DFT results

We ran r2SCAN meta-GGA on tetragonal F6 Nb1 Zn1 in I4/m, tetragonal and found that its computed minimum vertical gap between the valence and conduction bands is 2.93 eV.
We ran r2SCAN meta-GGA on monoclinic Ni1 Pd3 Si4 in P21/m, monoclinic and found that its net magnetic moment μ is 0.00 μB per atom.
When orthorhombic Mn3 P4 Y2 in Cmce, orthorhombic is calculated with r²SCAN+rVV10, the atomic volume is 16.9 Å³/atom.
We ran r2SCAN meta-GGA on orthorhombic Cu1 P3 S6 Se2 in P21212, orthorhombic and found that its formation enthalpy is -0.19 eV/atom.
We ran r2SCAN meta-GGA on tetragonal Ca7 Co8 La1 N8 in P-4m2, tetragonal and found that its theoretical density is 4.60 g/cm^3, its energy above the convex hull of competing phases is 26 meV per atom and its DOS at EF is 0.14 per eV per atom.
When a (0001)-oriented trigonal Co1 Fe6 Ir1 Pt1 surface in P-3m1, trigonal is calculated with r2SCAN meta-GGA, the E_surf is 2.20 J/m².
When tetragonal Ag5 Sr1 Ti3 in I4/mmm, tetragonal is calculated with r2SCAN meta-GGA (remark: the magnetic order is undecided), the net magnetic moment μ is 0.00 μB per atom.
We ran r2SCAN meta-GGA on rhombohedral H12 Mg3 Rh2 in R3, rhombohedral and found that its average H2 desorption energy for complete release is 0.55 eV per molecule and its theoretical gravimetric H2 release capacity is 4.16 %.
When monoclinic Cr1 O5 Si2 in C2/m, monoclinic (transition: Néel) is calculated with HSE06 fit to orders, the mean-field T_N from exchange constants fitted to magnetic orderings in HSE06 is 1253 K, the θCW (HSE06, fit to magnetic configurations) is -1454 K, the spin-wave bandwidth (HSE06, total-energy mapping) is 154 meV and the magnon velocity from HSE06 energy mapping is 62.1 km s⁻¹.
When orthorhombic Cr3 Ge3 Ti2 Zr1 in Amm2, orthorhombic is calculated with r2SCAN meta-GGA, the net magnetic moment μ is 0.62 μB per atom.
We ran r2SCAN meta-GGA on trigonal Mo4 Nb2 W3 in P-3m1, trigonal and found that its bulk modulus is 267 GPa.
When tetragonal Al1 O4 Os1 in P-421m, tetragonal is calculated with r2SCAN meta-GGA (remark: not an altermagnet), the spin polarisation of the current along its most favourable direction is 0.00 %, the maximum altermagnetic spin splitting is 0.00 eV and the mean altermagnetic spin-splitting energy ⟨ΔE⟩ is 0.000 eV.